Computed values

- BaBi2As2 (space group R-3m): r2SCAN+rVV10 occupation n_4s per As atom 1.8, DOS-weighted average of E − E_F over occupied As 4s states -10.77 eV, occupation n_4p per As atom 4.0, DOS-weighted average of E − E_F over occupied As 4p states -2.86 eV
- YPdAl4Ge2 (space group No. 166): DFT (r2SCAN) occupation n_4d per Y atom 2.0, DOS-weighted average of E − E_F over occupied Y 4d states -2.94 eV, occupation n_4d per Pd atom 9.3, DOS-weighted average of E − E_F over occupied Pd 4d states -4.77 eV, occupation n_3p per Al atom 2.0, DOS-weighted average of E − E_F over occupied Al 3p states -4.03 eV